yttrium platinum borocarbide (YPt$_2$B$_2$C) [I4/mmm, #139], neutral $\mathrm{Vac_{C}}$, 30-atom cell, from the pure elements; DFT (r2SCAN); energy of formation: 1.4 eV
Mg7InSn2 [I4/mmm], neutral Sn vacancy, 30-atom cell, from the pure elements; DFT (r2SCAN); energy of formation: 2.2 eV
CaAuZnGa2 [Imm2], neutral Ca-on-Ga antisite (4-fold site), 25-atom cell, from the pure elements; r2SCAN+SOC (remark: doubtful: it includes the strain energy of another functional's geometry); energy of formation: 0.8 eV
Sr$_3$CaAl$_8$ [Cm, #8], neutral $\mathrm{Vac_{Al}}$ (site 1 of 4), 36-atom cell, from the pure elements; DFT (r2SCAN); energy of formation: 1.4 eV
LaPdGaN [P4/nmm], neutral Pd vacancy, 32-atom cell, from the pure elements; PET-OMAD-S (machine-learned potential); energy of formation: 1.8 eV
MgHg$_2$Zn$_2$Te$_5$ [Cm, #8], neutral $\mathrm{Hg_{Zn}}$ (site 1 of 2), 30-atom cell, from the pure elements; hybrid DFT (HSE06) (remark: doubtful: it includes the strain energy of another functional's geometry); energy of formation: 0.6 eV
Na$_2$MnSnSe$_4$ [P$\bar{4}$, #81], neutral $\mathrm{Cu_{i}}$, 32-atom cell, from the pure elements; PET-OMat-S (machine-learned potential); energy of formation: 0.9 eV
RhAu$_2$Bi$_4$ [C2/m, #12], neutral $\mathrm{Bi_{Rh}}$, 28-atom cell, from the pure elements; DFT (r2SCAN); energy of formation: 1.9 eV
Hf$_3$Ru$_4$Al [R$\bar{3}$m, #166], neutral $\mathrm{Vac_{Ru}}$ (8-fold site), 32-atom cell, from the pure elements; hybrid DFT (HSE06) (remark: doubtful: it includes the strain energy of another functional's geometry); energy of formation: 2.7 eV
Pd$_2$Te$_3$ [R$\bar{3}$m, #166], neutral $\mathrm{Vac_{Te}}$ (6-fold site), 35-atom cell, Pd-rich; r2SCAN+D3(BJ); energy of formation: 1.2 eV
Al$_6$PAs$_3$Sb$_2$ [P3m1, #156], neutral $\mathrm{Vac_{As}}$ (site 1 of 3), 48-atom cell, from the pure elements; DFT (LDA) (remark: doubtful: it includes the strain energy of another functional's geometry); energy of formation: 3.5 eV
Cd$_2$Sn$_2$AsSb$_3$ [C2, #5], neutral $\mathrm{Cd_{As}}$, 32-atom cell, from the pure elements; hybrid DFT (HSE06) (remark: doubtful: it includes the strain energy of another functional's geometry); energy of formation: 1.5 eV
ScHf2Pt2 [P4/mbm], neutral Hf-on-Sc antisite, 30-atom cell, from the pure elements; DFT (PBEsol); energy of formation: 0.3 eV
MgPbSnS3 [P3m1], neutral Pb-on-Sn antisite, 24-atom cell, from the pure elements; r2SCAN+SOC; energy of formation: -0.3 eV
PuOsB4 [Cmmm], neutral B interstitial, 24-atom cell, from the pure elements; DFT (LDA) (remark: not the ground state; doubtful: it includes the strain energy of another functional's geometry); energy of formation: 3.4 eV
PdCu2 [I4/mmm], neutral H interstitial, 27-atom cell, Pd-rich; DFT (r2SCAN); energy of formation: 0.2 eV